{"compound": "5-layer stack of BN in Ab Ca Ac Ca Ab stacking", "system": "atomic planes listed from the bottom, A/B/C for anions and a/b/c for cations", "method": "DFT (LDA)", "remark": "not checked against measurements", "energy of the valence band top measured from the vacuum level above [eV]": -5.984, "E_C − E_vac,top [eV]": -1.859}
{"compound": "4-layer WSe₂ with AbA BcB CaC BcB stacking", "system": "atomic planes listed from the bottom, A/B/C for anions and a/b/c for cations", "method": "DFT (LDA)", "remark": "not checked against measurements", "energy of the valence band top measured from the vacuum level above [eV]": -5.053, "E_C − E_vac,top [eV]": -4.041}
{"compound": "5-layer stack of WS2 in AbA CaC AcA BaB AbA stacking", "system": "atomic planes listed from the bottom, A/B/C for anions and a/b/c for cations", "method": "r²SCAN+rVV10", "remark": "not checked against measurements", "valence band maximum at the Γ point with respect to the top-surface vacuum level [eV]": -5.280, "layer 1 contribution to the VBM (layers counted from the bottom) [%]": 10, "layer 2 contribution to the VBM (layers counted from the bottom) [%]": 34, "layer 3 contribution to the VBM (layers counted from the bottom) [%]": 36, "layer 4 contribution to the VBM (layers counted from the bottom) [%]": 17, "layer 5 contribution to the VBM (layers counted from the bottom) [%]": 3}